DFT results

crystal & symmetry & case & theory & remark & result \\
\hline
TaTi3C2N2 & P3m1 & - & DFT-r2SCAN & - & near-Fermi-level density of states (DOS, window half-width ≈ 0.2 eV) 0.305 states/eV per atom \\
TlInS & Cmcm & - & optB88-vdW & - & near-Fermi-level density of states (DOS, window half-width ≈ 0.2 eV) 0.151 states/eV per atom \\
Ta2TiSi2C5 & P3m1 & -4.5% biaxial strain in the (11-20) plane, other dimensions held & DFT-HSE06 & - & near-Fermi-level density of states (DOS, window half-width ≈ 0.2 eV) 0.161 states/eV per atom; E(ε) − E(0) 85.65 meV/atom; average in-plane stress (σ_xx + σ_yy)/2 (tensile > 0) -26.87 GPa \\
TiFeCoSi & F-43m & (001) in-plane biaxial strain of -0.75% & WC & - & near-Fermi-level density of states (DOS, window half-width ≈ 0.2 eV) 0.497 states/eV per atom; avg. Fermi velocity v_F 2.177 10⁵ m/s; spin polarization around the Fermi energy 96.22 %; highest spin magnetic moment among all atomic sites 0.584 μB \\
CaYIr2Ga & Imm2 & - & DFT-HSE06 & - & near-Fermi-level density of states (DOS, window half-width ≈ 0.2 eV) 0.425 states/eV per atom; VRH shear modulus G 45.53 GPa; Hill-averaged Young's modulus 120.6 GPa; Poisson's ratio (Hill) 0.325; v_L (polycrystal) 4.271 km/s; polycrystalline transverse sound velocity 2.176 km/s \\
YPd & Cmcm & - & r2SCAN+SOC & - & near-Fermi-level density of states (DOS, window half-width ≈ 0.2 eV) 0.667 states/eV per atom; avg. Fermi velocity v_F 5.002 10⁵ m/s \\
AuCuCoSn & P3m1 & - & DFT (LDA) & - & near-Fermi-level density of states (DOS, window half-width ≈ 0.2 eV) 0.618 states/eV per atom; avg. Fermi velocity v_F 3.621 10⁵ m/s \\
GaAl4N2As3 & R3m & - & DFT-HSE06 & - & near-Fermi-level density of states (DOS, window half-width ≈ 0.2 eV) 0.028 states/eV per atom \\
CaPdAlSi2 & I-4m2 & (100) in-plane biaxial strain of +3.6%, no out-of-plane cell relaxation & DFT-r2SCAN & - & near-Fermi-level density of states (DOS, window half-width ≈ 0.2 eV) 0.210 states/eV per atom; E(ε) − E(0) 32.75 meV/atom; average in-plane stress (σ_xx + σ_yy)/2 (tensile > 0) 7.613 GPa \\
Mo4SiC2P & P-6m2 & - & SCAN & - & near-Fermi-level density of states (DOS, window half-width ≈ 0.2 eV) 0.610 states/eV per atom \\
Pt2RhAl & P4/mmm & - & DFT-r2SCAN & - & near-Fermi-level density of states (DOS, window half-width ≈ 0.2 eV) 0.629 states/eV per atom; avg. Fermi velocity v_F 5.225 10⁵ m/s \\
CrB4 & Immm & (001) in-plane biaxial strain of +1.6% & DFT-PBEsol & - & near-Fermi-level density of states (DOS, window half-width ≈ 0.2 eV) 0.123 states/eV per atom; E(ε) − E(0) 7.542 meV/atom; average in-plane stress (σ_xx + σ_yy)/2 (tensile > 0) 9.934 GPa \\
RhSn2 & I4/mcm & (110) in-plane biaxial strain of +2% & MS-B86bl & - & near-Fermi-level density of states (DOS, window half-width ≈ 0.2 eV) 0.411 states/eV per atom; E(ε) − E(0) 10.11 meV/atom; average in-plane stress (σ_xx + σ_yy)/2 (tensile > 0) 4.080 GPa \\
VMo & Cmmm & - & HISS & - & near-Fermi-level density of states (DOS, window half-width ≈ 0.2 eV) 0.670 states/eV per atom; avg. Fermi velocity v_F 6.392 10⁵ m/s \\
VRuO4 & Cmmm & - & PBEsol+SOC & - & near-Fermi-level density of states (DOS, window half-width ≈ 0.2 eV) 0.607 states/eV per atom \\
Mg8In & I4/mmm & - & DFT-PBEsol & - & near-Fermi-level density of states (DOS, window half-width ≈ 0.2 eV) 0.397 states/eV per atom; VRH shear modulus G 19.86 GPa; Hill-averaged Young's modulus 51.06 GPa; elastic tensor component C11 66.73 GPa; elastic tensor component C12 21.44 GPa; elastic tensor component C13 30.93 GPa \\
YRuSi & P4/nmm & - & DFT-r2SCAN & - & near-Fermi-level density of states (DOS, window half-width ≈ 0.2 eV) 0.590 states/eV per atom; Drude ħω_p (rms average over x, y and z) 3.447 eV; free-carrier plasma energy in the ab plane 3.443 eV; Drude plasma energy ħω_p along the c axis 3.454 eV; direction-averaged ρλ 16.40 10⁻¹⁶ Ω m²; basal-plane resistivity scaling figure of merit (ρ_0λ) 16.08 10⁻¹⁶ Ω m² \\
ZrTa2MoSi2 & Cm & - & DFT-HSE06 & - & near-Fermi-level density of states (DOS, window half-width ≈ 0.2 eV) 0.418 states/eV per atom \\
V4Ge3Sn & R3m & - & r2SCAN+SOC & - & near-Fermi-level density of states (DOS, window half-width ≈ 0.2 eV) 0.830 states/eV per atom \\
SnGe5C2 & R3m & - & GFN1-xTB (tight binding) & - & near-Fermi-level density of states (DOS, window half-width ≈ 0.2 eV) 0.130 states/eV per atom \\
Pt3S2 & R32 & - & rSCAN & - & near-Fermi-level density of states (DOS, window half-width ≈ 0.2 eV) 0.354 states/eV per atom \\
Ti4VIr3 & I4/mmm & - & DFT-HSE06 & - & near-Fermi-level density of states (DOS, window half-width ≈ 0.2 eV) 0.194 states/eV per atom \\
A15 V3Sb & - & - & DFT-PBEsol & - & near-Fermi-level density of states (DOS, window half-width ≈ 0.2 eV) 0.657 states/eV per atom \\
HfTa3P2 & I4mm & - & r2SCAN+SOC & - & near-Fermi-level density of states (DOS, window half-width ≈ 0.2 eV) 0.477 states/eV per atom \\
Mo3Sn & P4/mmm & on the lattice of Ta3Sn & DFT-PBEsol & - & near-Fermi-level density of states (DOS, window half-width ≈ 0.2 eV) 1.185 states/eV per atom; avg. Fermi velocity v_F 3.247 10⁵ m/s; Drude ħω_p (rms average over x, y and z) 4.994 eV; free-carrier plasma energy in the ab plane 5.078 eV; Drude plasma energy ħω_p along the c axis 4.822 eV; direction-averaged ρλ 7.859 10⁻¹⁶ Ω m² \\
VAu3Cu2 & P4/mmm & cell parameters taken from VPd3Cu2 & HISS+SOC & - & near-Fermi-level density of states (DOS, window half-width ≈ 0.2 eV) 0.391 states/eV per atom \\
C15 NbCo2 & Fd-3m & - & DFT (LDA) & - & near-Fermi-level density of states (DOS, window half-width ≈ 0.2 eV) 1.521 states/eV per atom \\
Hf2Mo & P4/mmm & - & mBEEF & - & near-Fermi-level density of states (DOS, window half-width ≈ 0.2 eV) 1.378 states/eV per atom \\
Hf4ZnInN2 & P-6m2 & - & DFT-r2SCAN & - & near-Fermi-level density of states (DOS, window half-width ≈ 0.2 eV) 0.309 states/eV per atom \\
Ni6AgSb & P-6m2 & - & PBEsol+SOC & - & near-Fermi-level density of states (DOS, window half-width ≈ 0.2 eV) 1.363 states/eV per atom; highest spin magnetic moment among all atomic sites 0.163 μB; highest atom-resolved orbital moment m_L in absolute value 0.016 μB \\
Mo3C2 & C2/m & - & DFT-r2SCAN & - & near-Fermi-level density of states (DOS, window half-width ≈ 0.2 eV) 0.526 states/eV per atom \\
FeMn4 & I4/m & on the lattice of FeNi4 & DFT-r2SCAN & doubtful: the cells may be in different spin or electronic states, so their differences needn't come from the stated change & near-Fermi-level density of states (DOS, window half-width ≈ 0.2 eV) 1.041 states/eV per atom; spin polarization around the Fermi energy 7.92 % \\